According to r²SCAN, an O atom (bonded to 2 In and 1 Ga; 3.89 Å from the defect) at interstitial H (charge -1; as a hydroxyl; nearest metals In at 2.5 Å, In at 2.7 Å, Zn at 2.8 Å, Zn at 2.8 Å and In at 2.9 Å) in In-Ga-Zn oxide (amorphous, 2:1:1 metal atomic ratio) (remark: such values missed their lab check; a learned potential made the glass; the structure isn't a minimum in HSE06; metals trap two of the electrons, and in HSE06 such forms are almost never as stable as charge +1; includes a lasting rearrangement of the glass) has a ¹⁷O quadrupole coupling constant (C_Q) of 5.42 MHz and a quadrupole asymmetry parameter η of 0.09. At the transition-state theory on rev-vdW-DF2//r²SCAN+rVV10 level, the reaction SiH2Cl2(g) → SiH2Cl* + Cl* (dissociative adsorption) at the two atoms of one dimer (bare Ge and bare Ge) on H-terminated Si$_{0.5}$Ge$_{0.5}$(001)-(2×1) apart from the reaction site, pseudomorphically strained to Si (−2.0%) (2.36 nm² cell) (remark: r2SCAN+rVV10 missed its lab check on barriers; one random arrangement of the alloy) shows a log10(k/s⁻¹) from the adsorbed state at 800 °C of 9.4 and a log10(k/s⁻¹) from the adsorbed state at 1000 °C of 9.8. According to DD-PBE0 on HSE06 geometries, carbon in an interstitial position (C$_{i}$) in Si-I (charge +1, spin 1/2, about C2v symmetry, nucleus: Si with 4 Si at 2.34 to 2.36 Å, 3.29 Å from the atom with the most spin, mean of 4 alike) has a Voronoi spin population of the atom of 0.036 electrons. At the optB88-vdW//r²SCAN+rVV10 level, a full inhibitor layer of chlorotrimethylsilane (bound by SiMe3Cl → SiC3H9* + Cl*) on clean W(110) (1.48 nm² cell, 2.0 molecules per nm²) (remark: r2SCAN+rVV10 missed its lab check on layers' densities and losses; its electronic state is in doubt) shows an average energy change of the reaction per molecule of -1.99 eV and a reaction energy for re-adsorption of the most weakly bound molecule of -2.00 eV.